Task: estimate the r2SCAN meta-GGA result for Ca3CSe in #12 (spin-paired calculation).
Answer: calculated density 2.45 g/cm³, crystal binding energy relative to isolated atoms 4.23 eV atom⁻¹ and DOS(EF) 0.441 per eV per atom

Task: estimate the r2SCAN+rVV10 result for Zn11Sn3Ge4Sb2Te10 in I-4m2.
Answer: heat of formation -0.35 eV atom⁻¹

Task: estimate the r2SCAN+rVV10 result for CdCu3SbS5 in #4.
Answer: calculated density 4.81 g/cm³, energy relative to competing phases 46 meV/atom, crystal binding energy relative to isolated atoms 3.56 eV atom⁻¹ and DOS(EF) 0.05 per eV per atom

Q: What does r2SCAN+rVV10 give for the (010) surface of CdCs2Se3 in #9?
A: The VBM depth below vacuum is 3.79 eV.